{"compound": "BiHf2Pt9", "space_group": "P4/mmm", "system": "neutral Hf vacancy defect, 24-atom cell, from the pure elements", "method": "r²SCAN+SOC", "remark": "doubtful: it includes the strain energy of another functional's geometry", "E_form [eV]": 4.70}
{"compound": "inverse Heusler CoFe2Ge", "system": "Pd replacing Co, 1 in 8", "method": "DFT (PBEsol)", "substitution energy E_sub [eV]": 0.35}
{"compound": "CoNb3Ta5", "space_group": "Imm2", "method": "PET-OMat-S (machine-learned potential)", "polycrystalline shear wave velocity [km/s]": 1.787, "Debye temperature from elastic constants [K]": 232.2}
{"compound": "Ge4Hf2Ti3(010) surface", "space_group": "P21/c", "system": "10.3 Å film", "method": "HISS", "remark": "doubtful: it includes the strain energy of another functional's geometry", "surface energy σ [J/m²]": 2.30}
{"compound": "SbTe", "space_group": "P-3m1", "system": "Ta substituting for Sb (site 1 of 3), 1 in 18", "method": "hybrid DFT (HSE06)", "remark": "doubtful: the moment doesn't fit the electron count, so bands are partly filled on this k-mesh", "net spin magnetisation per cell [μB]": 2.5, "largest local spin magnetic moment μ_spin [μB]": 1.270}
{"compound": "CIn2Ti4(001) surface", "space_group": "I41/amd", "system": "19.1 Å film", "method": "DFT (r2SCAN)", "surface energy σ [J/m²]": 1.17}
{"compound": "In8Se", "system": "thin (100)-oriented layer, about 11 Å thick, with Ga for the outermost In", "method": "DFT (PBEsol)", "mean distance to the closest neighbouring atom [angstrom]": 3.003, "separation of the outermost nuclei along the surface normal [angstrom]": 8.719, "distance from a substituted site to the nearest host atom in the film [angstrom]": 2.785}
{"compound": "RuSiTa", "space_group": "Pnma", "system": "neutral Ru on the Ta site, 24-atom cell", "method": "optPBE-vdW", "near-Fermi-level density of states (DOS, window half-width ≈ 0.4 eV) [states/eV per atom]": 0.563}
{"compound": "IrPt23Ag8", "space_group": "P4/mmm", "method": "DFT (r2SCAN)", "cell parameter a [angstrom]": 7.932, "c lattice constant [angstrom]": 7.925}
{"compound": "tetragonal SrTiO3", "space_group": "I4/mcm", "system": "N substituting for O (6-fold site), 4.17% N", "method": "DFT (r2SCAN)", "net spin magnetisation per cell [μB]": 1, "largest local spin magnetic moment μ_spin [μB]": 0.463}
{"compound": "AlInSi2Sr3(010) surface", "space_group": "Imm2", "system": "9.5 Å film", "method": "r²SCAN+SOC", "WF [eV]": 3.20}
{"compound": "ordered Sr0.75Ca0.25Al2", "space_group": "Cm", "system": "neutral Al vacancy defect (site 1 of 4), 36-atom cell, from the pure elements", "method": "PET-OMAD-S (machine-learned potential)", "E_form [eV]": 1.36}
{"compound": "Ni2RhSc3(110) surface", "space_group": "P4/mmm", "system": "6.6 Å film", "method": "hybrid DFT (HSE06)", "near-Fermi-level density of states (DOS, window half-width ≈ 0.2 eV) [states/eV per atom]": 0.506}
{"compound": "ordered Mg0.8Zn0.2Se", "space_group": "R3m", "method": "PET-OMat-S (machine-learned potential)", "ΔHf [eV atom⁻¹]": -1.14}
{"compound": "CoFe2(11-20) surface", "space_group": "P-6m2", "system": "6.1 Å film", "method": "EAM (force field)", "surface energy σ [J/m²]": 1.88}
{"compound": "CaLa2Pd3", "space_group": "P4/mmm", "system": "Y replacing La, 1 in 8", "method": "DFT-LDA", "remark": "doubtful: it includes the strain energy of another functional's geometry", "substitution energy E_sub [eV]": -0.36}